PET-OMat-S (machine-learned potential) run on Ba3Ag3Cd2InGe6 (#22) (remark: without LO-TO splitting) finished: highest zone-center phonon = 194 cm⁻¹